Computed values

alpha-quartz O2Si [#154], vacancy–carbon complex (V(Si)–C(Si)), charge 0, atom: C with 4 O at 1.36 to 1.48 Å, part of the defect / r2SCAN ΔSCF (remark: such values missed their lab check) / C 1s core-level binding energy shift relative to substitutional C on the Si site in charge state 0 -0.46 eV / initial-state contribution to the C 1s core-level shift relative to substitutional C on the Si site in charge state 0 -0.24 eV / final-state component of the C 1s CLS (vs. C_Si with q = 0) -0.22 eV
pristine ruthenium (0001) substrate, C atom (bonded to 3 H and C; C-C 1.50 Å; one of 3 alike) of intact adsorbed Si(OEt)4, adsorbate coverage of 0.99 per nm² / PBEsol ΔSCF on r2SCAN+rVV10 geometries (remark: not checked against measurements; the hole is probably overscreened in this small cell) / core-level C 1s binding-energy shift (relative to C bonded to 3 H and C in gaseous Si(OEt)4, after adding the adsorbate-free surface's work function) -0.10 eV